| Crystal | Symmetry | System | Method | Remark | Result |
|---|---|---|---|---|---|
| amorphous InGaZnO4 with a low mass density of 5.53 g cm⁻³ | - | Zn atom (bonded to 4 O; 3.89 Å from the defect) at interstitial H (charge -1; as H on metal; nearest metals Zn at 1.6 Å, Zn at 1.7 Å, In at 3.2 Å, In at 3.4 Å and Zn at 3.4 Å) | LAK on r²SCAN geometries | such values missed their lab check; a learned potential made the glass; usually not the lowest form at this charge | zinc-67 quadrupolar coupling C_Q -27.2 MHz |
| SnTaS2 | P63/mmc | r2SCAN structure | HSE06 + Boltzmann transport with a constant mean free path | the same calculation in r2SCAN missed its lab check; may not be converged; so anisotropic that a polycrystal's value can lie far from the mean | ordinary R_H (B ∥ a, B → 0, 295 K) 5.82 ×10⁻¹⁰ m³/C; ordinary weak-field Hall coefficient at 295 K with the field along the c axis (negative for electron-like carriers) 1.34 ×10⁻¹⁰ m³/C; directional mean of the ordinary Hall coefficient for ω_cτ ≪ 1 at 295 K (R_H < 0 for electrons) 4.33 ×10⁻¹⁰ m³/C |
| HfO2 (polar orthorhombic, No. 29) doped with Gd on 6.25% of cation sites and F on 3.12% of anion sites | - | zero stress, single Hf30Gd2O62F2 SQS, single domain, axis 1 ∥ long axis, axis 3 ∥ P (fluorite reference) | DFT (PBEsol) | not checked against measurements | piezoelectric strain constant d33 -2.0 pm/V; piezoelectric strain constant d31 -2.8 pm/V; piezoelectric strain constant d32 -1.7 pm/V; piezoelectric strain constant d15 -2.6 pm/V; piezoelectric strain constant d24 8.1 pm/V; piezoelectric strain coefficient d33,f of a laterally clamped film, along c -3.41 pm/V |
| CF3CFC(O)CF(CF3)2 + F⁺ + 2e⁻ channel in the electron ionization of gas-phase C6F12O | - | parent molecule: perfluoro(2-methyl-3-pentanone) | PBE0-D3(BJ)//ωB97X-D3(BJ) | - | 0 K thermochemical threshold energy 21.73 eV |
| gas-phase reaction SeEtCl → SeCl + Et | - | - | ωB97M-V//PBE0-D3(BJ) | - | bond dissociation enthalpy at 298 K 253.6 kJ mol⁻¹; Gibbs energy change on reaction at 298 K and 1 bar 204 kJ mol⁻¹; Gibbs energy change on reaction at 500 K and 1 bar 170 kJ mol⁻¹; Gibbs energy change on reaction at 700 K and 1 bar 137 kJ mol⁻¹ |
| fluorite-type PtSn2 | No. 225 | r2SCAN lattice parameters and atomic positions | HSE06 + Boltzmann transport with a constant relaxation time | the same calculation in r2SCAN missed its lab check on Hall coefficients for a constant mean free path; the mean Hall coefficient's sign depends on the scattering that is assumed | 295 K ordinary Hall coeff. (low field, − for electrons, + for holes) 0.826 ×10⁻¹⁰ m³/C |
| one Ag atom on free-standing monolayer h-BN with a 21.8° tilt boundary of pentagons and heptagons, with N-N bonds | - | - | r²SCAN+rVV10 | not checked against measurements | out-of-plane diffusion barrier across the sheet from the top side, from the landing site 4.81 eV; through-layer migration barrier for an atom landing on the lower face, relative to its landing site 4.79 eV |
| pre-reactive complex for gas-phase ligand exchange between NbI5 and SiH3N(CH3)2 to give Nb(N(CH3)2)I4 and SiH3I | - | spin singlet | PBE0-D3(BJ)//ωB97X-D3(BJ) | not checked against measurements | H(298 K) − ΣH(free reactants, 298 K) -44.3 kJ mol⁻¹ |
| iridium thermal ALD on the Ir(111) surface by alternating Ir(CH2CHCH2)3 and HCHO pulses | - | doses: 10 Pa for 2 s then 100 Pa for 10 s, with 5 s purges | a mean-field microkinetic model on rev-vdW-DF2 (worse than guessing on published processes) | this model missed its lab check; the precursor already loosens a ligand as it lands; the model has no sink for the precursor's carbon, so any that stays limits growth; no growth of Ir, with solid C favoured; that may be false, as this functional puts deposition too far uphill; not yet steady | net Ir loading per cycle at T = 100 °C 0.088 atoms/nm² |
| chlorine interstitial (Cl_i) in a-In-Ga-Zn-O with In:Ga:Zn = 2:1:1 | - | at a site where it rests at charge -1 as a chloride ion, with Cl bonded to Zn at 2.31 Å, In at 2.71 Å, In at 2.88 Å, In at 2.98 Å, Fermi level at the conduction band minimum, against ½Cl2 | HSE06 hybrid DFT | a learned potential made the glass; not checked against measurements; one site in one model | energy required to form the defect in charge state -1 -1.41 eV |
| the aqueous cleavage of the Si-O bond of Si(CH3)3-OSi(CH3)3 by OH⁻ | - | 3 further explicit waters, etchant at 1 mol/L, associative path | ωB97M-V/SMD//B3LYP-D4 | this method missed its lab check | ΔG_RC relative to isolated reactants (T = 25 °C) 31.4 kJ mol⁻¹; Gibbs free energy of the first transition state (Si-O bond formation) relative to the separated reactants at 25 °C 80.3 kJ mol⁻¹; Gibbs free energy of the intermediate (adduct) relative to the separated reactants at 25 °C 75.4 kJ mol⁻¹; ΔG of TS2 vs. separated reactants (Si–O cleavage, 25 °C) 82.6 kJ mol⁻¹; Gibbs free energy of the product complex relative to the separated reactants at 25 °C 21.3 kJ mol⁻¹ |
| gaseous GeCl2(NCMe) | - | NCMe: acetonitrile | PBE0-D3(BJ) | - | Ge-Cl bond length (central atom to ligand) 2.230 Å; Ge-N bond length (central atom to ligand) 2.286 Å; IAO atomic charge at the Ge centre 0.57 e; net Bader charge on the Ge center 1.17 e |